Simulation summary

Formula; Symmetry; Case; Functional; Remark; Result
AlNV2; P6_3/mmc; -; r2SCAN; -; formation enthalpy -0.89 eV atom⁻¹
Mo6CoAg; Pm-3; -; HSE06; -; "density of states within about 0.4 eV of the Fermi energy 0.538 states/eV per atom; spin polarization near the Fermi level -0.66 %; largest single-site spin moment (m_max) 2.362 Bohr magnetons"
CsCl-type potassium fluoride; -; (110) slab, slab thickness = 9.0 Å; WC; -; surface formation energy 0.36 J m⁻²
Pd9Au2Zn; P4/mmm; Pt substituting for Pd (site 2 of 4), 1 in 36; PET-MAD-S 1.6 (machine-learned potential); -; substitutional energy 0.06 eV
AuPdSb2; P-3m1; -; LDA+SOC; -; cell volume per atom 21.1 Å3/atom
Co2Cu5Ni3Pt6; C2; -; r2SCAN; -; theoretical E_gap 0.00 eV
Co3V; P6_3/mmc; (0001) slab, slab thickness = 6.0 Å; r2SCAN; doubtful; theoretical E_gap 0.00 eV
ferric titanate; C2/c; Mn substitutional on Fe, 1-in-8 replacement; HSE06; -; "unit-cell edge length a 10.15 Å; b lattice parameter 4.986 Å; lattice parameter c 7.021 Å; average bond length at the dopant site (6 nearest neighbors) 2.015 Å; atomic volume change ΔΩ/Ω_0 -0.076 %"
AlCaSiZn2; I-4m2; neutral Zn antisite on the Al site, 25-atom supercell, elemental reference states; HSE06; doubtful: it includes the strain energy of another functional's geometry; formation energy 0.08 eV
Ir2CuPd; F222; -; PBEsol; doubtful; energy relative to the composition-weighted average of IrCu and IrPd in their I41/amd forms -28.81 meV/atom
Cu4Si2Ti3; P-62m; neutral Ti antisite on the Cu site (9-fold site), 27-atom supercell, elemental reference states; r2SCAN; -; formation energy 1.67 eV
Ag9Mg2Sr; R-3m; neutral Mg vacancy, cell size N_atoms = 48; PBEsol; -; density of states within about 0.4 eV of the Fermi energy 0.343 states/eV per atom
indium germanate; Fd-3m; P substitutional on In, 1-in-8 replacement; r2SCAN; -; "unit-cell edge length a 9.784 Å; average bond length at the dopant site (2 nearest neighbors) 1.681 Å; atomic volume change ΔΩ/Ω_0 1.391 %"
PdPt3; P6_3/mmc; (0001) slab, slab thickness = 7.0 Å; r2SCAN; -; work function Φ 5.79 eV
Mo4SSe4Te3; Cm; neutral Mo antisite on the Te site (site 1 of 3), 24-atom supercell, elemental reference states; r2SCAN+rVV10; -; formation energy 4.07 eV
Ga3Mg4Pt2; C2/m; (100) slab, slab thickness = 13.6 Å; LDA; doubtful: it includes the strain energy of another functional's geometry; surface formation energy 1.17 J m⁻²
Ag2TeS2Se; Cmc21; -; PET-OMAD-S (machine-learned potential); -; formation enthalpy 0.03 eV atom⁻¹
Fe2LaSi; R3m; (11-20) slab, slab thickness = 5.9 Å; PBEsol; -; theoretical E_gap 0.00 eV
Cd3O2S; Cc; (010) surface, 11.3 Å film; PBEsol; -; theoretical E_gap 0.67 eV
CdMgTe2; Pmn2_1; (110) slab, slab thickness = 11.9 Å; HSE06; -; theoretical smallest valence-to-conduction band gap at the same k-point 2.603 eV
SSb2SeTe; P2_1/m; -; rev-vdW-DF2; -; formation enthalpy -0.24 eV atom⁻¹
Ba3CaGe2O8; P-3m1; Cl substitutional on O (2-fold site), 1-in-16 replacement; PBEsol+D3; -; "theoretical largest gap near E_F 2.189 eV; theoretical HOMO-LUMO energy gap ΔE_HL 0.437 eV"
Rh5Ti6V; C2/m; Au substitutional on Rh (next to 4 Rh, 8 Ti and 2 V), 1-in-15 replacement; r2SCAN; -; substitutional energy 1.49 eV
Mn2ZnC; P63/mmc; neutral Mn vacancy, 32-atom cell, from the pure elements; HSE06; doubtful: it includes the strain energy of another functional's geometry; formation energy 2.17 eV
C5MoTa2Zr2; Imm2; (010) slab, slab thickness = 4.5 Å; PBEsol; -; work function Φ 3.22 eV
AuBr3Cs4; Cmmm; neutral Br vacancy (site 2 of 2), 32-atom supercell, elemental reference states; r2SCAN; -; formation energy 4.36 eV
Ag2CaGeSi; I4mm; (100) slab, slab thickness = 4.3 Å; HSE06; doubtful: it includes the strain energy of another functional's geometry; surface formation energy 0.99 J m⁻²
BaN3W; P1; neutral Ba vacancy (site 1 of 2), cell size N_atoms = 30; r2SCAN+rVV10; doubtful: the run may have ended in a false, metastable or unconverged electronic or spin state; net spin magnetisation per cell 2 Bohr magnetons
As4BiLa5; I4/mmm; -; HSE06; -; density of states within about 0.2 eV of the Fermi energy 0.048 states/eV per atom
magnesium pyrosulfate; P-1; vanadium substitutional on S (4-fold site), 1-in-8 replacement; r2SCAN+rVV10; -; "net spin magnetisation per cell 1 Bohr magnetons; largest single-site spin moment (m_max) 0.610 Bohr magnetons"
Ag4GaSn; C2/m; neutral Ag vacancy (next to 7 Ag, 1 Ga and 4 Sn), 24-atom supercell, elemental reference states; BEEF-vdW; doubtful: it includes the strain energy of another functional's geometry; formation energy 0.01 eV
Ca4GeS5; -; (100)-oriented film, ~9 Å thick, indexed on the ordered crystal's axes, outermost Ca replaced by Zn; PBEsol; -; "mean nearest-neighbour (NN) spacing 2.435 Å; vertical distance between the top and bottom atoms 7.977 Å; separation between a replacement atom and the closest atom in the rest of the thin film 2.200 Å"